SrMg₂NiF₈ (P2/m) by SOGGA (remark: doubtful) => electron effective mass 3.69 m₀